Computed values

## a-SiO2 (4.1 OH/nm²), HfCl4 adsorbed on a full inhibitor layer of bis(dimethylamino)dimethylsilane (bound by SiMe2(NMe2)2 + H* → SiC4H12N* + C2H7N; 2.1 per nm²), less one molecule per cell,, 1.45 nm² supercell
transition-state theory on rev-vdW-DF2//r²SCAN+rVV10 results
remark: not checked against measurements; one patch of a glass that a learned potential made; the reference layer relaxed to a lower form; the slab has a lower form; with estimated vibrations
Arrhenius activation energy Ea,des for desorption of the intact molecule, T = 250 °C: 0.83 eV
log10[k_des,mol (s⁻¹)] at 150 °C: 8.1
log10[k_des,mol (s⁻¹)] at 250 °C: 10.0
log10[k_des,mol (s⁻¹)] at 350 °C: 11.3

## clean ruthenium (0001) surface, tetrakis(dimethylamido)hafnium adsorbed on a full inhibitor layer of bis(dimethylamino)dimethylsilane (bound by SiMe2(NMe2)2 → SiC6H17N2* + ½ H2; 1.9 per nm²), less one molecule per cell,, 1.57 nm² supercell
transition-state theory on r²SCAN+rVV10 results
remark: not checked against measurements; with estimated vibrations
Arrhenius activation energy Ea,des for desorption of the intact molecule, T = 250 °C: 1.08 eV
base-10 logarithm of the Arrhenius A factor for non-dissociative desorption in s⁻¹ at 250 °C: 19.1
log10[k_des,mol (s⁻¹)] at 150 °C: 6.2
log10[k_des,mol (s⁻¹)] at 250 °C: 8.7
log10[k_des,mol (s⁻¹)] at 350 °C: 10.3

## clean tungsten (110) surface, MoF6 adsorbed on a full inhibitor layer of butanethiol (bound by BuSH → C4H9* + S* + ½ H2; 2.7 per nm²), 1.48 nm² supercell
transition-state theory on rev-vdW-DF2//r²SCAN+rVV10 results
remark: not checked against measurements; the inhibitors move aside, over an unknown barrier; with estimated vibrations
Arrhenius activation energy Ea,des for desorption of the intact molecule, T = 400 °C: 1.51 eV
log10[k_des,mol (s⁻¹)] at 250 °C: 2.0
log10[k_des,mol (s⁻¹)] at 400 °C: 5.3
log10[k_des,mol (s⁻¹)] at 550 °C: 7.3

## clean TiN (100) facet, bis(ethylcyclopentadienyl)ruthenium adsorbed on a full inhibitor layer of thiophene (bound by thiophene → C4H3S* + ½ H2; 3.9 per nm²), 1.78 nm² supercell
transition-state theory on rev-vdW-DF2//r²SCAN+rVV10 results
remark: not checked against measurements; with estimated vibrations
Arrhenius activation energy Ea,des for desorption of the intact molecule, T = 250 °C: 0.68 eV
log10[k_des,mol (s⁻¹)] at 150 °C: 10.1
log10[k_des,mol (s⁻¹)] at 250 °C: 11.6
log10[k_des,mol (s⁻¹)] at 350 °C: 12.7

## amorphous Al2O3 with 7.2 F per nm², MoF6 adsorbed, 1.11 nm² cell
transition-state theory on r²SCAN+rVV10 results
remark: not checked against measurements; a lower, reacted state exists; includes a rearrangement of the surface; one patch of a glass that a learned potential made; the slab has a lower form
Arrhenius activation energy Ea,des for desorption of the intact molecule, T = 250 °C: 2.10 eV
base-10 logarithm of the Arrhenius A factor for non-dissociative desorption in s⁻¹ at 250 °C: 18.0
log10[k_des,mol (s⁻¹)] at 150 °C: -7.1
log10[k_des,mol (s⁻¹)] at 250 °C: -2.3
log10[k_des,mol (s⁻¹)] at 350 °C: 1.0
log10[k_des,mol (s⁻¹)] at 450 °C: 3.3

## amorphous Si3N4 with 4.3 NH2 and 4.3 NH per nm², tetrakis(dimethylamido)hafnium adsorbed on a full inhibitor layer of butylamine (bound by BuNH2 → C4H11N*; 1.7 per nm²), less one molecule per cell,, 1.16 nm² cell
transition-state theory on r²SCAN+rVV10 results
remark: not checked against measurements; one patch of a glass that a learned potential made; the slab has a lower form; with estimated vibrations
Arrhenius activation energy Ea,des for desorption of the intact molecule, T = 250 °C: 1.48 eV
base-10 logarithm of the Arrhenius A factor for non-dissociative desorption in s⁻¹ at 250 °C: 23.7
log10[k_des,mol (s⁻¹)] at 150 °C: 6.1
log10[k_des,mol (s⁻¹)] at 250 °C: 9.5
log10[k_des,mol (s⁻¹)] at 350 °C: 11.7

## amorphous HfO2 with 6.7 OH per nm², tetrakis(dimethylamido)hafnium adsorbed on a full inhibitor layer of 1,3-dimethylimidazol-2-ylidene (bound by IMe + H* → C5H9N2*; 0.8 per nm²), 1.19 nm² cell
transition-state theory on rev-vdW-DF2//r²SCAN+rVV10 results
remark: not checked against measurements; crowded by its periodic images; one patch of a glass that a learned potential made; with estimated vibrations
Arrhenius activation energy Ea,des for desorption of the intact molecule, T = 250 °C: 1.47 eV
log10[k_des,mol (s⁻¹)] at 150 °C: 7.1
log10[k_des,mol (s⁻¹)] at 250 °C: 10.5
log10[k_des,mol (s⁻¹)] at 350 °C: 12.8

## clean molybdenum (110) surface, bis(ethylbenzene)molybdenum adsorbed on a full inhibitor layer of trimethoxy(propyl)silane (bound by Si(nPr)(OMe)3 → SiC5H13O2* + CH2O* + ½ H2; 2.0 per nm²), 1.54 nm² supercell
transition-state theory on rev-vdW-DF2//r²SCAN+rVV10 results
remark: not checked against measurements; with estimated vibrations
Arrhenius activation energy Ea,des for desorption of the intact molecule, T = 250 °C: 0.63 eV
log10[k_des,mol (s⁻¹)] at 150 °C: 10.9
log10[k_des,mol (s⁻¹)] at 250 °C: 12.4